Simulation summary

Compound, Symmetry, System, Theory, Remark, Result
low-density amorphous InGaZnO4 (5.53 g/cm³), -, "In atom (bonded to 6 O; 3.96 Å from the defect) at an O vacancy holding one H (charge -1; as H on metal; the missing O was bonded to 1 In and 2 Zn; nearest metals Zn at 1.2 Å, In at 1.9 Å, Zn at 2.1 Å, Ga at 3.1 Å and Zn at 3.7 Å)", DFT (r2SCAN), "such values missed their lab check, which had only other elements; a learned potential made the glass; metals trap two of the electrons, and in HSE06 such forms are almost never as stable as charge +1; includes a lasting rearrangement of the glass", indium-115 quadrupolar coupling C_Q 111 MHz; quadrupolar asymmetry parameter ηQ 0.33
α-quartz SiO2(0001) slab terminated with 9.7 fluorine atoms per nm², -, "etch step (*O)2SiF2 + CF4(g) → (*O)SiF3 + *OCF3 (CF4 breaking the Si-O back bond), simulation box with 1.44 nm² in-plane area", HSE06-D3(BJ)//r2SCAN+rVV10 with a CCSD(T) cluster correction, r2SCAN+rVV10 missed its lab check on barriers, activation barrier relative to the adsorbed reactants 4.25 eV; TS energy relative to isolated reactants 4.12 eV; activation energy of the reverse reaction 2.47 eV; effective barrier (largest energy rise from an earlier to a later state along the pathway) 4.25 eV
the reaction cyclo[C(CH3)CH2CH2CH2CH2]* → cyclo[C(CH3)CH2CH2CH2CH]* + H* on Si-terminated ZrSi2(021) (axes c < a < b), -, -, harmonic transition-state theory on rev-vdW-DF2, this method missed its lab check on barriers, "log10 of the forward rate constant in s⁻¹ at 200 °C 0.5; log10 of the forward rate constant in s⁻¹ at 300 °C 2.5; log10 of the forward rate constant in s⁻¹ at 400 °C 4.0; common logarithm of the rate constant of the back reaction in s⁻¹ per site, at 300 °C and unit coverages 2.1"
a free-standing (001) film of 6 cation layers cut from monoclinic (P21/c) HfO2, -, "2×1 cell, bare, doped with 1 La for Hf and 1 interstitial H per 53 Å² cell, dopants in the outermost cation layer", r2SCAN+rVV10, not checked against measurements, "solution energy E_sol referenced to h-La2O3, H2O and m-HfO2 -2.584 eV per La; change in vacuum-level offset upon doping (face nearer the dopants minus far face) -1.10 eV"
nitrided SiO2/4H-SiC(11-20), -, Si atom (bonded to 1 N at 1.89 Å and 2 C at 2.05 to 2.08 Å; 0.0 Å from the defect's centre; 0.4 Å into the 4H-SiC from the interface) at a Si dangling bond (backed by two C and one N) (charge -1; 0.4 Å into the 4H-SiC from the interface) in a stack, hybrid DFT (HSE06), one small model of the interface, Si IAO charge (ground state) 0.38 e
interstitial O in amorphous In-Ga-Zn-O with an In:Ga:Zn atomic ratio of 4:1:1, -, "at a site where it rests at charge 0 as a peroxide ion, with O bonded to In at 2.12 Å, Ga at 2.18 Å, and O bonded to Zn at 1.97 Å, In at 2.12 Å", HISS, "a learned potential made the glass; not checked against measurements, and a related check on crystals missed; a single hole may be bound too weakly; one site in one model; includes a lasting rearrangement of the glass; a lower form of another sort isn't counted", defect correlation energy U_eff -0.51 eV
gaseous NbI2, -, name: niobium diiodide, ωB97M-V//ωB97X-D3(BJ), -, positive-ion energy change on relaxing from the neutral's geometry -0.28 eV; anion relaxation energy (E_relaxed − E_neutral geometry) -0.25 eV
ZrHfO4, No. 7, "Si_Hf-Ga_Hf associate, polar orthorhombic phase, Hf and Zr in alternate (001) planes, charge -1, atom: O with 1 Si at 1.66 Å, 1 Ga at 1.93 Å and 1 Zr at 2.23 Å, 1.7 Å from the defect", r2SCAN ΔSCF, such values missed their lab check, "O 1s XPS chemical shift vs. the equivalent site in the defect-free crystal 0.92 eV; O 1s binding energy minus its site-averaged value in the defect-free lattice 0.70 eV; initial-state term of ΔEB(O 1s) (defective minus perfect crystal, same site) 0.47 eV; core-hole screening component of the oxygen 1s XPS chemical shift vs. the same crystallographic site in the defect-free crystal 0.45 eV"